With PBEsol + Landauer transport, we obtain for W on the Al site at the Σ5 (210)[001] symmetric tilt grain boundary of L1_2 Al3Sc (2.68 solute atoms per nm²) (remark: the same calculation in r2SCAN missed its lab check on pure metals' clean boundaries; may not be converged) an excess specific resistance relative to the clean boundary of 1.28 fΩ m², a Sharvin-corrected specific resistance of 2.76 fΩ m², a mean electron reflection probability of 61.5 % and a Landauer conductance per unit area of 0.2230 ×10¹⁵ S/m².
Calculations on O solute at an asymmetric Σ75 (3 -4 0)/(2 -11 10) boundary (θ = 52.2°) in BCC Mo (lowest arrangement found, 5.37 solute atoms per nm²) with r2SCAN + Landauer transport (remark: this method missed its lab check on pure metals' clean boundaries; a lower structure may exist) yield an excess specific resistance relative to the clean boundary of 0.262 fΩ m², a Sharvin-corrected specific resistance of 1.21 fΩ m², a mean probability of electron backscattering into the (3 -4 0) grain for incidence from that grain of 59.0 %, a mean probability of electron backscattering into the (2 -11 10) grain for incidence from that grain of 58.4 % and a Landauer conductance per unit area of 0.4865 ×10¹⁵ S/m².
Calculations on P at the Σ7 (21-30)[0001] STGB of Ru (hcp) (substituting for Ru, 3.28 solute atoms per nm²) with PBEsol + Landauer transport (remark: the same calculation in r2SCAN missed its lab check on pure metals' clean boundaries; the solute changed the boundary's structure; may not be converged) yield an excess specific resistance relative to the clean boundary of 0.243 fΩ m², a Sharvin-corrected specific resistance of 0.823 fΩ m², a mean electron reflection probability of 54.5 % and a Landauer conductance per unit area of 0.6628 ×10¹⁵ S/m².
With r2SCAN + Landauer transport, we obtain for interstitial C at the Σ17 (1 -5 5)/(-7 -1 1) asymmetric grain boundary (61.9°) in fluorite CoSi2 (site ranked 56 of 107 from the most stable by a learned potential, 0.99 solute atoms per nm²) (remark: this method missed its lab check on pure metals' clean boundaries; may depend on the cell's size; may not be converged) an excess specific resistance relative to the clean boundary of 0.040 fΩ m², a Sharvin-corrected specific resistance of 3.00 fΩ m², a mean probability of electron backscattering into the (1 -5 5) grain for incidence from that grain of 70.7 %, a mean probability of electron backscattering into the (-7 -1 1) grain for incidence from that grain of 70.4 % and a Landauer conductance per unit area of 0.2348 ×10¹⁵ S/m².
With PBEsol + Landauer transport, we obtain for the Σ3 (112) symmetric tilt grain boundary about the [1-10] axis in CsCl-type NiAl, with Ta substituting for Al (4.98 solute atoms per nm²) (remark: the same calculation in r2SCAN missed its lab check on pure metals' clean boundaries; may not be converged) an excess specific resistance relative to the clean boundary of 0.805 fΩ m², a Sharvin-corrected specific resistance of 1.09 fΩ m², a mean electron reflection probability of 53.3 % and a Landauer conductance per unit area of 0.4907 ×10¹⁵ S/m².
Calculations on Cu at the grain boundary of a Σ5 (001) twist bicrystal of fcc Rh (substituting for Rh, 2.77 solute atoms per nm²) with r2SCAN + Landauer transport (remark: this method missed its lab check on pure metals' clean boundaries; may not be converged) yield an excess specific resistance relative to the clean boundary of 0.053 fΩ m², a Sharvin-corrected specific resistance of 0.451 fΩ m², a mean electron reflection probability of 51.8 % and a Landauer conductance per unit area of 1.148 ×10¹⁵ S/m².
With PBEsol + Landauer transport, we obtain for the Σ5 (310)[001] symmetric tilt GB in CsCl-type RuAl with W on Al sites (3.55 solute atoms per nm²) (remark: the same calculation in r2SCAN missed its lab check on pure metals' clean boundaries; the solute hardly binds there; the solute's site lies off the boundary plane; may not be converged) an excess specific resistance relative to the clean boundary of 0.22 fΩ m², a Sharvin-corrected specific resistance of 2.46 fΩ m², a mean electron reflection probability of 76.4 % and a Landauer conductance per unit area of 0.3103 ×10¹⁵ S/m².
Calculations on Al-site Ir at a CsCl-type IrAl asymmetrical GB (Σ75, (3 -4 0)/(2 -11 10), 52.2°) (lowest arrangement found, 2.98 antisite atoms per nm²) with PBEsol + Landauer transport (remark: the same calculation in r2SCAN missed its lab check on pure metals' clean boundaries; includes any change in the boundary's own structure; may not be converged) yield an excess specific resistance relative to the clean boundary of -1.01 fΩ m².
With r2SCAN + Landauer transport, we obtain for Mn at the Σ11 (113)[1-10] symmetric tilt grain boundary in fcc Cu (substituting for Cu, 4.72 solute atoms per nm²) (remark: this method missed its lab check on pure metals' clean boundaries; what a magnetic solute adds depends strongly on the functional; may not be converged) an excess specific resistance relative to the clean boundary of 0.144 fΩ m², a Sharvin-corrected specific resistance of 0.209 fΩ m², a mean electron reflection probability of 19.2 % and a Landauer conductance per unit area of 0.9170 ×10¹⁵ S/m².
With LAK + Landauer transport, we obtain for O at the asymmetric 82° grain boundary (-1 3 -2)/(-1 0 1) in C54 TiSi2 (lowest arrangement found, 4.97 solute atoms per nm², with a the shortest axis and c the longest) (remark: the same calculation in r2SCAN missed its lab check on pure metals' clean boundaries; the solute changed the boundary's structure; a lower structure may exist) an excess specific resistance relative to the clean boundary of 0.41 fΩ m², a Sharvin-corrected specific resistance of 2.38 fΩ m², a mean probability of electron backscattering into the (-1 3 -2) grain for incidence from that grain of 60.0 %, a mean probability of electron backscattering into the (-1 0 1) grain for incidence from that grain of 60.9 % and a Landauer conductance per unit area of 0.2535 ×10¹⁵ S/m².
With PBEsol + Landauer transport, we obtain for Al at the Σ3 (112)[1-10] symmetric tilt grain boundary in fcc Ir (substituting for Ir, 1.38 solute atoms per nm²) (remark: the same calculation in r2SCAN missed its lab check on pure metals' clean boundaries; may not be converged) an excess specific resistance relative to the clean boundary of 0.074 fΩ m², a Sharvin-corrected specific resistance of 0.637 fΩ m², a mean electron reflection probability of 56.2 % and a Landauer conductance per unit area of 0.8819 ×10¹⁵ S/m².
With PBEsol + Landauer transport, we obtain for interstitial N at the (112)[1-10] symmetric tilt grain boundary in C11b MoSi2 (1.22 solute atoms per nm²) (remark: the same calculation in r2SCAN missed its lab check on pure metals' clean boundaries; may not be converged; sensitive to the cell, as the crystal has few channels) an excess specific resistance relative to the clean boundary of 15.3 fΩ m², a Sharvin-corrected specific resistance of 29.0 fΩ m², a mean electron reflection probability of 80.7 % and a Landauer conductance per unit area of 0.02786 ×10¹⁵ S/m².
Calculations on O at the Σ3 (111)[1-10] symmetric tilt grain boundary (coherent twin) in fcc Al (interstitial, 7.24 solute atoms per nm²) with r2SCAN + Landauer transport (remark: this method missed its lab check on pure metals' clean boundaries; the solute hardly binds there; the solute's site lies off the boundary plane; may not be converged) yield an excess specific resistance relative to the clean boundary of 0.681 fΩ m², a Sharvin-corrected specific resistance of 0.817 fΩ m², a mean electron reflection probability of 53.3 % and a Landauer conductance per unit area of 0.6522 ×10¹⁵ S/m².
Calculations on Ni substituting for Si at the asymmetric 104° grain boundary (2 -3 5)/(-1 0 -1) in MnP-type NiSi (lowest arrangement found, 3.16 antisite atoms per nm²) with r2SCAN + Landauer transport (remark: this method missed its lab check on pure metals' clean boundaries; includes any change in the boundary's own structure; a lower structure may exist; may not be converged) yield an excess specific resistance relative to the clean boundary of -0.124 fΩ m².
With PBEsol + Landauer transport, we obtain for the (112) symmetric tilt grain boundary about the [1-10] axis in θ-CuAl2, with Co replacing Al (1.21 solute atoms per nm²) (remark: the same calculation in r2SCAN missed its lab check on pure metals' clean boundaries; may include another fault beside the boundary; a lower structure may exist; a lower, rearranged form isn't counted; may not be converged) an excess specific resistance relative to the clean boundary of 0.096 fΩ m², a Sharvin-corrected specific resistance of 0.612 fΩ m², a mean electron reflection probability of 38.6 % and a Landauer conductance per unit area of 0.6311 ×10¹⁵ S/m².